Calculations on a Co atom (in CoHS; bonded to S, and to 2 O of the surface) of the adsorbed product of the step O-Co(C5H5)* + H2S → O-Co(SH)* + CpH (earlier: CoCp2 binds at O-H and loses Cp as CpH) on hydroxylated α-cristobalite SiO2(101) (single silanols, 4.9 OH/nm²) (adsorbed at an areal density of 0.61/nm²) with PBEsol ΔSCF on r2SCAN+rVV10 geometries (remark: its lab check passed, but had no case like this; its calibration, in a metal, may not carry over; the product may have lower forms; less sure, as electrons probably drifted into a level that the hole pulls down; about the mean of a spin-split line; functionals disagree widely; less sure for a transition metal in a compound) yield a Co 2p3/2 BE (vs. E_vac of the adsorbate-free surface, one-point calibration to experiment) of 786.32 eV.
Calculations on a Co atom (in C11H10Co2O5; bonded to 5 C and Co) of the adsorbed product of the step CCTBA → CO* + C11H10Co2O5* (CCTBA dissociates at its Co-C bond) on clean (100)-oriented TiN surface (adsorbed at an areal density of 0.86/nm²) with r2SCAN ΔSCF on r2SCAN+rVV10 geometries (remark: its lab check passed, but had no case like this; its calibration, in a metal, may not carry over; the product may have lower forms; a charge-transfer final state, so the main line may lie higher; less sure for a transition metal in a compound) yield a BE(Co 2p3/2) relative to the Fermi edge with single-line experimental calibration of 780.22 eV.
With PBEsol ΔSCF on r2SCAN+rVV10 geometries, we obtain for a Co atom (bonded to 4 C, and to 3 Cu of the surface; one of 2 alike) of intact adsorbed dicobalt hexacarbonyl tert-butylacetylene on adsorbate-free Cu (111) facet (adsorbed at an areal density of 0.67/nm²) (remark: its lab check passed, but had no case like this; partly dissociated, with a bond stretched by over 18%; its calibration, in a metal, may not carry over; less sure for a transition metal in a compound) a BE(Co 2p3/2) relative to the Fermi edge with single-line experimental calibration of 779.42 eV.